First-principles data

Calculations on amorphous Sn29In28Zr25Ga18 oxide with r2SCAN with HSE06's shift (remark: a learned potential made the glass) yield a calculated optical band gap (Tauc) of 3.27 eV and a refractive index at a wavelength of 633 nm of 2.061.

Calculations on amorphous Hf78Zr22 oxynitride with 22% N with r2SCAN with HSE06's shift (remark: a learned potential made the glass) yield a calculated optical band gap (Tauc) of 3.81 eV and a refractive index at a wavelength of 633 nm of 2.314.